Q: What does DFT (r2SCAN) give for a Ga atom (bonded to 4 O; 3.36 Å from the defect) at an O vacancy (charge +2; the missing O was bonded to 1 In and 3 Zn; nearest metals Zn at 2.1 Å, In at 2.2 Å, Zn at 2.7 Å, Zn at 2.8 Å and Ga at 3.3 Å) in InGaZnO4 in a low-density amorphous state at 5.53 g/cm³ (remark: such values missed their lab check; a learned potential made the glass; the sign means little, as η is near 1)?
A: The C_Q (e²qQ/h) of ⁷¹Ga is -19.0 MHz and the η_Q is 0.98.